Simulation summary

At the DFT (r2SCAN) level, the V_Ca^× defect in Ca4Rh7Sb6 (calcium rhodium antimonide) (Im-3m) (under calcium-rich conditions) shows an E_form of 3.01 eV.
At the DFT (LDA) level, Zr2Ge (I4/mcm) shows a mean atomic volume of 19.0 A^3/atom.
At the DFT (r2SCAN) level, Cu9Au5 intermetallic (R-3m) shows a mean atomic volume of 13.9 A^3/atom.
At the r²SCANh level, RbBiTe2 (rubidium bismuth telluride) (R-3m) shows a calculated minimum vertical gap between the valence and conduction bands of 2.00 eV, a calculated band gap including spin-orbit coupling of 0.99 eV, a ρ_calc of 5.86 g/cm3 and a ΔE vs. competing phases of -28 meV/atom.
According to r²SCAN+rVV10, F3GeTl (P1) has an incompressibility of 15 GPa.
At the DFT (r2SCAN) level, a (0001)-oriented surface of Pt2InSn2 intermetallic (P63/mmc) shows a surface energy of 0.72 J/m2.
At the DFT (r2SCAN) level, LiMgO4Sb(110) (Imma) shows an ionization potential (IP) of 6.62 eV.
According to DFT (r2SCAN), Cu2GeSTe2 (Imm2) has a formation energy of -0.17 eV atom⁻¹.
At the DFT (r2SCAN) level, half-Heusler MgNiSb shows a modulus of rigidity (G) of 51 GPa and an elastic modulus of 128 GPa.
According to r²SCAN+rVV10, K2PbTe2 (potassium lead telluride) (C2/c) has a ρ_calc of 4.24 g/cm3, a ΔE vs. competing phases of 57 meV/atom and a cohesive energy E_c of 2.86 eV atom⁻¹.
At the DFT (r2SCAN) level, ordered TiGe0.0625Si1.9375 (C2) shows a modulus of rigidity (G) of 122 GPa and an elastic modulus of 288 GPa.
According to r²SCAN+rVV10, K2MgF4 (I4/mmm) has a modulus of rigidity (G) of 29 GPa and an elastic modulus of 74 GPa.
According to DFT (r2SCAN), a (11-20)-oriented surface of Pt9Ag17Hg intermetallic (R3m) has a surface energy of 1.28 J/m2.
According to DFT (r2SCAN), a (20-21)-oriented surface of SrPd5 intermetallic (P6/mmm) has an E_vac − E_F of 3.97 eV.
At the DFT (r2SCAN) level, a (0001)-oriented surface of Sn2O3 (tin oxide) (R-3) shows an ionization potential (IP) of 5.68 eV.
According to DFT (r2SCAN), BaPt2Sn2 intermetallic (C2/m) has a formation energy of -0.87 eV atom⁻¹.
According to DFT (r2SCAN), ScMn4P2 (scandium manganese phosphide) (P42/mnm) has a mean atomic volume of 13.5 A^3/atom.
At the DFT (r2SCAN) level, Ba6Ag5 intermetallic (C2/m) shows a mean atomic volume of 39.2 A^3/atom.
According to hybrid DFT (HSE06), Mg2ZnAs2 (magnesium zinc arsenide) (P3m1) has a magnetic moment of 0.00 μB/atom.
According to RPBE, a (013)-oriented surface of MoPt2 intermetallic (Immm) has a surface energy of 2.00 J/m2.
According to r²SCAN+U, NaFe3O5 (sodium iron oxide) (Pnnm) has a highest magnetic moment on any atom of 3.94 μB, a saturation magnetisation μ_0M_s of 0.00 T and an energy change from FM to the most stable non-FM ordering of -188 meV per magnetic atom.
According to r²SCAN+rVV10, Ge3Se2Te (C2/m) has an incompressibility of 29 GPa.
At the DFT (r2SCAN) level, SbAs2Se6 (C2/c) shows a magnetic moment of 0.00 μB/atom.
At the hybrid DFT (HSE06) level, WSi (tungsten silicide) (P213) shows a calculated band gap of 0.00 eV.